Crystal; Space group; System; Method; Remark; Substitution energy [eV]
Ge1 O8 Si1 Zr2; I-4; Ta substitutional on Zr (site 1 of 2), 1 of 8 replaced; PBE; -; 3.59
gamma-GaSe; R3m; As substituting for Se (site 2 of 2), 1 in 14; PET-OMat-S+D3(BJ) (machine-learned potential); -; 1.25
Al5 Cu4 Fe1; P4/mmm; Ru substitutional on Fe, 1 of 4 replaced; WC; doubtful: it includes the strain energy of another functional's geometry; -0.68
rhombohedral KNbO3; R3m; Sr substituting for K, 1 in 7; PBEsol; doubtful; -2.48